AgBiAsI(112̄0) surface (space group R3m, rhombohedral), 10.4 Å thick by r²SCAN (remark: doubtful: the cells may differ in a second way, such as a distortion that only some of them made, so their differences needn't come from the stated change) → valence band maximum below the vacuum level 5.19 eV
Na₂BrF(110) surface (space group P4/mmm, tetragonal), 8.4 Å thick by rSCAN → valence band maximum below the vacuum level 6.94 eV
AlBN₂(112̄0) surface (space group P3m1, trigonal), 12.8 Å thick by r²SCAN → valence band maximum below the vacuum level 4.58 eV
Zr₃TeS₅, atomically thin sheet by PBE → valence band maximum below the vacuum level 5.82 eV
B₃PAsSb(112̄0) surface (space group P3m1, trigonal), 3.4 Å thick by LDA → valence band maximum below the vacuum level 5.58 eV
zinc-blende ZnSe (space group F-43m), (110) surface, 4.0 Å film by PBE → valence band maximum below the vacuum level 5.97 eV; vs experimental value: ionisation energy = 6.82 eV ((110) face, photothreshold)
Si5CGe4 (space group Imm2), (100) surface, 7.5 Å film by r²SCAN → valence band maximum below the vacuum level 4.94 eV
GeSi2 (space group P3m1), (11-20) surface, 7.8 Å film, hydrogen-capped by HSE06@PBE → valence band maximum below the vacuum level 5.03 eV
Tl₂O, neutral O vacancy in a sheet, simulation box of 36 atoms by r²SCAN+D3(BJ)-ATM → valence band maximum below the vacuum level 3.81 eV
InGaTe₂ (space group P6₃mc, hexagonal), atomically thin sheet, thickness of 3 layers by LDA (remark: doubtful) → valence band maximum below the vacuum level 4.93 eV
YSc₄N₅(010) surface (space group Immm, orthorhombic), 4.6 Å thick by revTPSS → valence band maximum below the vacuum level 3.15 eV
Ga2NAs (space group P3m1), (11-20) surface, 3.6 Å film by LDA → valence band maximum below the vacuum level 5.40 eV
β-Nb₃Br₈, atomically thin sheet, thickness of 2 layers by PBE+D3(BJ) → valence band maximum below the vacuum level 4.49 eV
Ga3AlAs2P2 (space group Cm), (010) surface, 3.9 Å film by optB88-vdW → valence band maximum below the vacuum level 5.71 eV
InGaSb₂(100) surface (space group Pmn2₁, orthorhombic), 6.7 Å thick by PBEsol → valence band maximum below the vacuum level 4.73 eV
SnSSe(110) surface (space group Imma, orthorhombic), 10.6 Å thick by r²SCAN → valence band maximum below the vacuum level 6.05 eV
alpha-SnO (space group P4/nmm, tetragonal), atomically thin sheet, thickness of 2 layers by PBE+D3(BJ) → valence band maximum below the vacuum level 4.52 eV; vs experimental value: SnO (P4/nmm): ionisation energy = 4.65 eV (film, p-type, measured in air, photoelectron spectroscopy in air)
PbSe (space group Cmcm, orthorhombic), atomically thin sheet, layer count 1 by PBE0@PBE → valence band maximum below the vacuum level 5.21 eV
CdInAlO4 (space group R3m), (11-20) surface, 6.7 Å film by PBE+D3 → valence band maximum below the vacuum level 5.98 eV
WMoSe₃Te (space group C2/m, monoclinic), atomically thin sheet, thickness of 2 layers by PBE+D3(BJ) → valence band maximum below the vacuum level 4.48 eV
GePtS₂Se₂ (space group P2/m, monoclinic), atomically thin sheet, layer count 1 by r²SCAN+rVV10 → valence band maximum below the vacuum level 6.27 eV
SnGeO₄(010) surface (space group Cmmm, orthorhombic), 13.3 Å thick by PBE → valence band maximum below the vacuum level 7.42 eV
NaBiSSe(112̄0) surface (space group R3m, rhombohedral), 8.3 Å thick by PBEsol → valence band maximum below the vacuum level 4.90 eV
ZnWO4 (space group P2/c), (001) surface, 7.5 Å film by PBEsol → valence band maximum below the vacuum level 7.37 eV